DFT results

Li2BaGeS4 in I-42m | r²SCAN | mh* (ab plane) 0.98 m_0 | hole effective mass along c 1.4 m_0
monoclinic La₂Ir₂Cu in #15 | r²SCAN | Cu quadrupolar coupling constant CQ (absolute value) 25.8 MHz | highest Cu NQR frequency 13.1 MHz
Pd5Au4Zn in P4/mmm | r²SCAN | mean Bader effective charge QB of Pd -0.03 e | mean Bader effective charge QB of Au -0.09 e | mean Bader effective charge QB of Zn 0.52 e
monoclinic FrIrF₆ in #12 | r²SCAN | effective electron mass at 7° to the a* axis 24 m_0
Hf3ZrNi2 in Cmcm | r²SCAN | L* 82 | a* 0.00 | b* 6 | C*ab 6
YAsO3 in R3m | r2SCAN + SOC | spin splitting of the valence band 11 meV | spin-splitting energy ΔE (CB) 0.00 meV | linear spin-splitting coefficient of the conduction band 0.07 eV Å
Mg2Sn3O8 in P63mc | r²SCAN | pressure coefficient of the band gap dE_g/dP 47.2 meV/GPa | theoretical derivative of the band gap with respect to ln V -5.72 eV | theoretical hydrostatic deformation potential of the lowest direct gap (dE/d ln V) -5.72 eV | bulk modulus B 121 GPa
tetragonal ScTaRu₂ in #123 | r²SCAN | number of electrons in occupied 3d states per Sc atom 1.8 | occupied Sc 3d band center relative to the Fermi level -2.52 eV | number of electrons in occupied 5d states per Ta atom 3.7 | occupied Ta 5d band center relative to the Fermi level -3.57 eV | number of electrons in occupied 4d states per Ru atom 7.4 | occupied Ru 4d band center relative to the Fermi level -2.98 eV